Simulation summary

Calculations on the neutral point defect In_{P} (next to 1 Al, 2 Ga and 1 In) in ordered In0.5Ga0.25Al0.25P [Pc] (simulation box of 32 atoms) with r²SCAN yield an average outward displacement of the defect's nearest neighbors of 0.205 Å and a maximum atomic displacement in the host lattice of 0.292 Å.
Calculations on the neutral point defect V_{Pd} (site 2 of 5) in MgPd12Sc3 [P4/mmm] (simulation box of 32 atoms) with r²SCAN yield an average outward displacement of the defect's nearest neighbors of -0.028 Å and a maximum atomic displacement in the host lattice of 0.044 Å.
With HSE06, we obtain for the neutral point defect V_{Te} (site 4 of 4) in ordered PbS0.125Te0.875 [P-1] (simulation box of 32 atoms) an average outward displacement of the defect's nearest neighbors of -0.089 Å and a maximum atomic displacement in the host lattice of 0.455 Å.
Calculations on the neutral point defect Zn_{Cu} (site 3 of 3) in AgCu3Zn4 [P4/mmm] (simulation box of 32 atoms) with r²SCAN yield an average outward displacement of the defect's nearest neighbors of 0.019 Å and a maximum atomic displacement in the host lattice of 0.037 Å.
Calculations on the neutral point defect Si_{Mg} in AlMg2Pt4Si3 [P-4m2] (simulation box of 40 atoms) with r²SCAN yield an average outward displacement of the defect's nearest neighbors of -0.005 Å and a maximum atomic displacement in the host lattice of 0.133 Å.
Calculations on the neutral point defect Rh_{Hf} in GeHfRh [P31m] (simulation box of 27 atoms) with r²SCAN yield an average outward displacement of the defect's nearest neighbors of -0.029 Å and a maximum atomic displacement in the host lattice of 0.270 Å.
Calculations on the neutral point defect Vac_{Cr} (next to 8 V) in Cr5V3 [P4/mmm] (simulation box of 32 atoms) with r²SCAN yield an average outward displacement of the defect's nearest neighbors of -0.042 Å and a maximum atomic displacement in the host lattice of 0.043 Å.
Calculations on the neutral point defect V_{Te} (site 3 of 7) in Bi2S2Sb4Te7 [P3m1] (simulation box of 45 atoms) with r2SCAN+D3(BJ) yield an average outward displacement of the defect's nearest neighbors of -0.185 Å and a maximum atomic displacement in the host lattice of 0.344 Å.